Simulation summary

LMBJ predicts that rhombohedral CaLi4Sb2 in R-3m, rhombohedral has a hole conductivity effective mass (directional harmonic mean) of 0.338 m₀.
HSE06 gives triclinic Cr3As2O8 in P-1, triclinic (using the Cu3As2O8 cell parameters) an average distance from each atom to its closest neighbor of 1.745 Å and an average distance from the Cr site to its 4 nearest neighbors of 1.998 Å.
PBEsol predicts that orthorhombic MoPt2Co in Cmcm, orthorhombic has a volume of 14 Å3/atom.
r2SCAN predicts that Ag2Cd3Sn in C2/m has a volume of 21 Å3/atom.